Relaxed structures from a DFT study of the reaction NMe2* → MeN=CH2* + H* (ligand's decomposition on a metal; following HNMe2 → NMe2* + H) on bare Cu(111)

They can include metastable forms and reference structures, such as a clean host or a free molecule. Learned potentials proposed many of the starting structures, and made any amorphous part.

A slab (C2Cu64H6N), relaxed in r2SCAN+rVV10 with the first 32 atoms held:
73
Lattice="10.07 0 0 -5.035 8.7209 0 0 0 22.5" pbc="T T F"
Cu 0 1.454 6
Cu 2.518 1.454 6
Cu 5.035 1.454 6
Cu 7.552 1.454 6
Cu -1.259 3.634 6
Cu 1.259 3.634 6
Cu 3.776 3.634 6
Cu 6.294 3.634 6
Cu -2.518 5.814 6
Cu 0 5.814 6
Cu 2.518 5.814 6
Cu 5.035 5.814 6
Cu -3.776 7.994 6
Cu -1.259 7.994 6
Cu 1.259 7.994 6
Cu 3.776 7.994 6
Cu 1.259 0.727 8.056
Cu 3.776 0.727 8.056
Cu 6.294 0.727 8.056
Cu 8.811 0.727 8.056
Cu 0 2.907 8.056
Cu 2.518 2.907 8.056
Cu 5.035 2.907 8.056
Cu 7.552 2.907 8.056
Cu -1.259 5.087 8.056
Cu 1.259 5.087 8.056
Cu 3.776 5.087 8.056
Cu 6.294 5.087 8.056
Cu -2.518 7.267 8.056
Cu 0 7.267 8.056
Cu 2.518 7.267 8.056
Cu 5.035 7.267 8.056
Cu 5.038 0.007 10.088
Cu 7.548 0.004 10.096
Cu 10.058 0.001 10.096
Cu 1.247 2.181 10.097
Cu 3.771 2.176 10.087
Cu 6.287 2.214 10.142
Cu 8.801 2.18 10.096
Cu -0.013 4.366 10.089
Cu 2.505 4.369 10.087
Cu 5.035 4.367 10.136
Cu 7.529 4.355 10.116
Cu -1.26 6.547 10.079
Cu 3.796 6.528 10.142
Cu 6.271 6.533 10.117
Cu 1.26 6.551 10.088
Cu -2.526 8.717 10.09
Cu 2.491 1.438 12.127
Cu 5.017 1.439 12.122
Cu -0.018 1.452 12.138
Cu 7.544 1.454 12.142
Cu -1.258 3.627 12.119
Cu 1.224 3.632 12.128
Cu 3.693 3.596 12.073
Cu 0.007 5.821 12.122
Cu 2.486 5.819 12.124
Cu -2.463 5.854 12.073
Cu -3.79 8.011 12.118
Cu -1.258 8.01 12.121
Cu 1.253 8 12.135
Cu 3.763 7.999 12.142
Cu 6.281 3.625 12.293
Cu 5.01 5.819 12.293
N 5.66 4.729 13.846
H 3.83 3.669 14.165
H -2.578 5.791 14.15
C 4.647 4.143 14.73
C 6.677 5.319 14.721
H 5.088 3.369 15.371
H 7.134 4.554 15.362
H 4.194 4.911 15.37
H 6.241 6.097 15.361

A slab (C2Cu64H6N), relaxed in r2SCAN+rVV10 with the first 32 atoms held:
73
Lattice="10.07 0 0 -5.035 8.7209 0 0 0 22.5" pbc="T T F"
Cu 0 1.454 6
Cu 2.518 1.454 6
Cu 5.035 1.454 6
Cu 7.553 1.454 6
Cu -1.259 3.634 6
Cu 1.259 3.634 6
Cu 3.776 3.634 6
Cu 6.294 3.634 6
Cu -2.517 5.814 6
Cu 0 5.814 6
Cu 2.517 5.814 6
Cu 5.035 5.814 6
Cu -3.776 7.994 6
Cu -1.259 7.994 6
Cu 1.259 7.994 6
Cu 3.776 7.994 6
Cu 1.259 0.727 8.056
Cu 3.776 0.727 8.056
Cu 6.294 0.727 8.056
Cu 8.811 0.727 8.056
Cu 0 2.907 8.056
Cu 2.517 2.907 8.056
Cu 5.035 2.907 8.056
Cu 7.552 2.907 8.056
Cu -1.259 5.087 8.056
Cu 1.259 5.087 8.056
Cu 3.776 5.087 8.056
Cu 6.294 5.087 8.056
Cu -2.518 7.267 8.056
Cu 0 7.267 8.056
Cu 2.518 7.267 8.056
Cu 5.035 7.267 8.056
Cu 2.516 0.002 10.096
Cu 5.026 0.005 10.096
Cu 7.537 0.006 10.087
Cu 1.257 2.181 10.096
Cu 3.774 2.181 10.096
Cu 6.288 2.214 10.141
Cu 8.803 2.176 10.085
Cu -0.001 4.369 10.085
Cu 2.518 4.366 10.089
Cu 5.046 4.356 10.117
Cu 7.541 4.367 10.135
Cu -3.766 6.533 10.117
Cu -1.291 6.528 10.141
Cu 3.764 6.548 10.08
Cu 1.245 6.551 10.087
Cu 5.03 8.718 10.089
Cu 0.01 1.438 12.128
Cu 7.556 1.437 12.122
Cu 2.519 1.453 12.137
Cu 5.028 1.454 12.14
Cu -1.192 3.594 12.072
Cu 1.277 3.632 12.128
Cu 3.759 3.628 12.117
Cu 0.015 5.819 12.122
Cu 2.495 5.821 12.122
Cu 4.965 5.855 12.073
Cu -3.78 8.012 12.117
Cu -1.263 7.999 12.14
Cu 1.249 8 12.133
Cu 3.759 8.01 12.122
Cu 6.294 3.624 12.29
Cu -2.511 5.819 12.291
N 6.911 4.73 13.844
H 5.078 5.791 14.144
H -1.327 3.675 14.169
C -2.148 4.145 14.731
C 5.888 5.314 14.717
H 5.425 4.545 15.349
H 7.481 3.368 15.37
H -1.7 4.913 15.375
H 6.321 6.087 15.365

A slab (C2Cu64H6N), relaxed in r2SCAN+rVV10 with the first 32 atoms held:
73
Lattice="10.07 0 0 -5.035 8.7209 0 0 0 22.5" pbc="T T F"
Cu 0 1.454 6
Cu 2.518 1.454 6
Cu 5.035 1.454 6
Cu 7.553 1.454 6
Cu -1.259 3.634 6
Cu 1.259 3.634 6
Cu 3.776 3.634 6
Cu 6.294 3.634 6
Cu -2.517 5.814 6
Cu 0 5.814 6
Cu 2.517 5.814 6
Cu 5.035 5.814 6
Cu -3.776 7.994 6
Cu -1.259 7.994 6
Cu 1.259 7.994 6
Cu 3.776 7.994 6
Cu 1.259 0.727 8.056
Cu 3.776 0.727 8.056
Cu 6.294 0.727 8.056
Cu 8.811 0.727 8.056
Cu 0 2.907 8.056
Cu 2.517 2.907 8.056
Cu 5.035 2.907 8.056
Cu 7.552 2.907 8.056
Cu -1.259 5.087 8.056
Cu 1.259 5.087 8.056
Cu 3.776 5.087 8.056
Cu 6.294 5.087 8.056
Cu -2.518 7.267 8.056
Cu 0 7.267 8.056
Cu 2.518 7.267 8.056
Cu 5.035 7.267 8.056
Cu 2.514 0.004 10.088
Cu 5.026 0.001 10.088
Cu 7.541 0.003 10.095
Cu 10.061 0.004 10.086
Cu 1.252 2.181 10.097
Cu 3.769 2.203 10.119
Cu 6.285 2.181 10.092
Cu 8.801 2.181 10.09
Cu -2.524 4.388 10.131
Cu -0.007 4.366 10.089
Cu 2.511 4.366 10.093
Cu 5.029 4.363 10.087
Cu -1.286 6.538 10.127
Cu 1.271 6.538 10.109
Cu 3.768 6.548 10.083
Cu 6.288 6.525 10.155
Cu -0.012 1.459 12.14
Cu 2.508 1.463 12.136
Cu 5.026 1.456 12.135
Cu 7.542 1.455 12.134
Cu -1.254 3.615 12.104
Cu 1.237 3.627 12.122
Cu 6.287 3.612 12.107
Cu 0.016 5.818 12.103
Cu 4.991 5.815 12.149
Cu -3.797 8.032 12.1
Cu -1.262 8.019 12.12
Cu 1.248 8 12.13
Cu 3.764 8.02 12.12
Cu 3.763 3.636 12.188
Cu 2.505 5.82 12.192
Cu -2.526 5.821 12.316
H 3.768 5.092 13.131
N -2.557 5.834 14.369
H 5.861 7.013 14.557
H -1.562 4.047 14.763
H -0.543 5.481 14.767
C -1.519 5.095 15.073
C -3.423 6.453 15.06
H -1.63 5.17 16.159
H -3.399 6.438 16.152

A slab (C2Cu64H6N), relaxed in r2SCAN+rVV10 with the first 32 atoms held:
73
Lattice="10.07 0 0 -5.035 8.7209 0 0 0 22.5" pbc="T T F"
Cu 0 1.454 6
Cu 2.518 1.454 6
Cu 5.035 1.454 6
Cu 7.553 1.454 6
Cu -1.259 3.634 6
Cu 1.259 3.634 6
Cu 3.776 3.634 6
Cu 6.294 3.634 6
Cu -2.517 5.814 6
Cu 0 5.814 6
Cu 2.517 5.814 6
Cu 5.035 5.814 6
Cu -3.776 7.994 6
Cu -1.259 7.994 6
Cu 1.259 7.994 6
Cu 3.776 7.994 6
Cu 1.259 0.727 8.056
Cu 3.776 0.727 8.056
Cu 6.294 0.727 8.056
Cu 8.811 0.727 8.056
Cu 0 2.907 8.056
Cu 2.517 2.907 8.056
Cu 5.035 2.907 8.056
Cu 7.552 2.907 8.056
Cu -1.259 5.087 8.056
Cu 1.259 5.087 8.056
Cu 3.776 5.087 8.056
Cu 6.294 5.087 8.056
Cu -2.518 7.267 8.056
Cu 0 7.267 8.056
Cu 2.518 7.267 8.056
Cu 5.035 7.267 8.056
Cu 2.514 0.004 10.089
Cu 5.026 0.002 10.089
Cu 7.543 0.004 10.095
Cu 10.061 0.003 10.088
Cu 1.252 2.183 10.098
Cu 3.768 2.204 10.119
Cu 6.286 2.182 10.094
Cu 8.802 2.18 10.09
Cu -2.525 4.39 10.133
Cu -0.007 4.368 10.089
Cu 2.509 4.365 10.093
Cu 5.03 4.363 10.089
Cu -1.287 6.541 10.129
Cu 1.272 6.539 10.11
Cu 3.768 6.548 10.085
Cu 6.289 6.524 10.159
Cu -0.011 1.458 12.141
Cu 2.507 1.463 12.138
Cu 5.027 1.457 12.136
Cu 7.541 1.456 12.134
Cu -1.251 3.614 12.102
Cu 1.237 3.627 12.127
Cu 6.288 3.615 12.111
Cu 0.017 5.818 12.102
Cu -3.796 8.03 12.105
Cu -1.262 8.021 12.118
Cu 1.25 8.001 12.129
Cu 3.762 8.02 12.119
Cu 3.763 3.636 12.192
Cu 2.503 5.82 12.193
Cu 4.99 5.814 12.154
Cu -2.527 5.822 12.324
H 3.76 5.09 13.135
N -2.489 5.818 14.377
H -0.851 4.62 14.564
H 5.576 6.2 14.796
H -3.459 7.621 14.751
C -1.625 5.196 15.068
C -3.509 6.58 15.081
H -1.641 5.227 16.16
H -3.383 6.522 16.166

A slab (C2Cu64H6N), relaxed in r2SCAN+rVV10 with the first 32 atoms held:
73
Lattice="10.07 0 0 -5.035 8.7209 0 0 0 22.5" pbc="T T F"
Cu 0 1.454 6
Cu 2.518 1.454 6
Cu 5.035 1.454 6
Cu 7.553 1.454 6
Cu -1.259 3.634 6
Cu 1.259 3.634 6
Cu 3.776 3.634 6
Cu 6.294 3.634 6
Cu -2.517 5.814 6
Cu 0 5.814 6
Cu 2.517 5.814 6
Cu 5.035 5.814 6
Cu -3.776 7.994 6
Cu -1.259 7.994 6
Cu 1.259 7.994 6
Cu 3.776 7.994 6
Cu 1.259 0.727 8.056
Cu 3.776 0.727 8.056
Cu 6.294 0.727 8.056
Cu 8.811 0.727 8.056
Cu 0 2.907 8.056
Cu 2.517 2.907 8.056
Cu 5.035 2.907 8.056
Cu 7.552 2.907 8.056
Cu -1.259 5.087 8.056
Cu 1.259 5.087 8.056
Cu 3.776 5.087 8.056
Cu 6.294 5.087 8.056
Cu -2.518 7.267 8.056
Cu 0 7.267 8.056
Cu 2.518 7.267 8.056
Cu 5.035 7.267 8.056
Cu 2.512 0.006 10.096
Cu 5.031 0.002 10.093
Cu 7.546 0.027 10.118
Cu 10.057 0.003 10.089
Cu 1.251 2.188 10.097
Cu 3.768 2.187 10.098
Cu 6.287 2.183 10.085
Cu 8.804 2.183 10.085
Cu -2.526 4.389 10.136
Cu -0.023 4.353 10.109
Cu 2.509 4.369 10.093
Cu 5.044 4.354 10.112
Cu -3.766 6.536 10.134
Cu -1.283 6.538 10.134
Cu 1.257 6.548 10.083
Cu 3.766 6.547 10.084
Cu 0.005 1.45 12.128
Cu 5.01 1.449 12.128
Cu 2.508 1.466 12.14
Cu 1.254 3.637 12.133
Cu 3.762 3.638 12.133
Cu 0.026 5.815 12.094
Cu 2.509 5.821 12.137
Cu 4.996 5.814 12.101
Cu -3.797 8.03 12.112
Cu -1.259 8.024 12.12
Cu 1.252 7.999 12.132
Cu 3.765 7.999 12.129
Cu 7.543 1.454 12.188
Cu -1.255 3.618 12.166
Cu 6.27 3.618 12.166
Cu -2.528 5.854 12.317
H 7.534 2.909 13.111
N -2.486 5.884 14.373
H -0.464 5.695 14.561
H 5.668 5.175 14.778
H 5.824 6.928 14.76
C -1.426 5.788 15.063
C 6.316 6.004 15.078
H -1.454 5.796 16.155
H 6.45 6.003 16.163

A slab (C2Cu64H6N), relaxed in r2SCAN+rVV10 with the first 32 atoms held:
73
Lattice="10.07 0 0 -5.035 8.7209 0 0 0 22.5" pbc="T T F"
Cu 0 1.454 6
Cu 2.518 1.454 6
Cu 5.035 1.454 6
Cu 7.552 1.454 6
Cu -1.259 3.634 6
Cu 1.259 3.634 6
Cu 3.776 3.634 6
Cu 6.294 3.634 6
Cu -2.518 5.814 6
Cu 0 5.814 6
Cu 2.518 5.814 6
Cu 5.035 5.814 6
Cu -3.776 7.994 6
Cu -1.259 7.994 6
Cu 1.259 7.994 6
Cu 3.776 7.994 6
Cu 1.259 0.727 8.056
Cu 3.776 0.727 8.056
Cu 6.294 0.727 8.056
Cu 8.811 0.727 8.056
Cu 0 2.907 8.056
Cu 2.518 2.907 8.056
Cu 5.035 2.907 8.056
Cu 7.552 2.907 8.056
Cu -1.259 5.087 8.056
Cu 1.259 5.087 8.056
Cu 3.776 5.087 8.056
Cu 6.294 5.087 8.056
Cu -2.518 7.267 8.056
Cu 0 7.267 8.056
Cu 2.518 7.267 8.056
Cu 5.035 7.267 8.056
Cu 5.03 0.007 10.089
Cu 10.062 0.003 10.093
Cu 1.254 2.185 10.097
Cu 3.771 2.182 10.089
Cu 6.282 2.205 10.128
Cu 8.802 2.183 10.09
Cu -0.006 4.368 10.091
Cu 2.51 4.366 10.087
Cu 7.525 4.352 10.132
Cu -1.263 6.547 10.093
Cu 1.25 6.548 10.095
Cu 3.765 6.544 10.084
Cu 6.289 6.545 10.088
Cu -2.541 8.716 10.119
Cu 2.526 8.711 10.109
Cu 5.046 4.373 10.155
Cu 5.011 1.444 12.121
Cu 7.557 1.437 12.103
Cu -0.005 1.475 12.123
Cu 2.504 1.457 12.137
Cu -1.241 3.638 12.105
Cu 1.248 3.641 12.141
Cu 3.733 3.633 12.102
Cu -2.502 5.83 12.108
Cu -0.007 5.822 12.135
Cu 2.488 5.811 12.121
Cu 5.012 5.852 12.149
Cu -1.265 8.001 12.136
Cu 1.249 8 12.131
Cu -3.785 8.004 12.189
Cu 3.765 8.002 12.193
Cu 6.283 3.637 12.317
H 5.027 7.272 13.132
N 6.259 3.66 14.371
H 4.441 4.563 14.558
H 7.516 2.049 14.775
H -1.764 3.62 14.756
C 7.401 3.094 15.074
C 5.307 4.135 15.062
H 7.287 3.165 16.16
H 5.334 4.126 16.154
